Within DFT (r2SCAN), MoCrCoIr (Pmmm, orthorhombic) is found to have a (ρλ)_max (worst transport axis) of 9.98 ×10⁻¹⁶ Ω m² and a transport spin polarization Pt of -15 %.

Rh2HfIn (P4/mmm, tetragonal) was studied in DFT (r2SCAN), where its Re(ε) at 633 nm equals 5.5 and its imaginary part of the relative permittivity at 633 nm equals 19.

SrPd4Si4 (P42/nmc) was studied in DFT (r2SCAN), where its Pd NQCC (absolute value) equals 20.3 MHz, its maximum palladium nuclear quadrupole resonance (NQR) frequency equals 5.74 MHz, its electric field gradient Vzz at Si equals -3.46 ×10²¹ V/m² and its ηQ(Si) equals 0.52.

Sr3Rh2Zn9 (Immm, orthorhombic) was studied in DFT (r2SCAN), where its hyperbolic spectral bandwidth Δ(ħω) equals 0.00 eV and its average imaginary part of the interband relative permittivity (800–2500 nm) equals 41.

BaAg6Ga2 (P4/mmm) was studied in DFT (r2SCAN), where its Ga 4p orbital occupancy per atom equals 2.7 and its mean energy of the filled gallium 4p states measured from the Fermi level equals -2.36 eV.

Within DFT (r2SCAN), Y2AuO2 (I4/mmm) is found to have a volume-specific absorption cross-section σ_abs/V of a small sphere in H₂O (400–700 nm) of 20 μm²/μm³ and a volume-specific absorption cross-section σ_abs/V of a small sphere in H₂O (700–1350 nm) of 16 μm²/μm³.

Within DFT (r2SCAN), La2Pt4AuGa3 (P-4m2, tetragonal) is found to have an avg. Bader vol. (La) of 20.8 Å^3, an avg. Bader vol. (Pt) of 23.1 Å^3, an avg. Bader vol. (Au) of 21.7 Å^3 and an avg. Bader vol. (Ga) of 14.0 Å^3.

Y3Ag4AlS8 (C2/m, monoclinic) was studied in r2SCAN+rVV10, where its formation energy equals -1.31 eV per atom.

Within DFT (r2SCAN), Ca6MgIn3 (P21/m) is found to have a DOS at EF of 0.41 per eV per atom.

Within DFT (r2SCAN), Tl3AgF6 (C2/m, monoclinic) is found to have a formation energy of -1.84 eV per atom.

Within r2SCAN+rVV10 shifted to the HSE06 gap, Cs3RbH4 (I4/mmm) is found to have a refractive index n (λ → ∞) of 1.68, a high-frequency dielectric constant of 2.83, a n(589 nm) of 1.74, a long-wavelength Δn of 0.002, a double refraction for 589 nm light of 0.001 and an Abbe number Vd of 14.

Within DFT (r2SCAN), SrCa2Si6 (C2/m, monoclinic) is found to have a formation energy of -0.41 eV per atom.